{"compound": "cubic ordered Cd0.75Hg0.25Te", "space_group": "P-43m", "method": "PET-OMAD-S (machine-learned potential)", "polycrystalline transverse sound velocity [km/s]": 1.404, "Debye temperature from elastic constants [K]": 144.8}